Simulation summary

## Fe10CoPd [P-1]
PET-OMat-S (machine-learned potential) results
remark: without LO-TO splitting
highest Γ-point phonon frequency: 306 cm-1

## HgZn4SSe4 [I-4m2, tetragonal]
Stillinger-Weber (force field) results
remark: without LO-TO splitting
highest Γ-point phonon frequency: 428 cm-1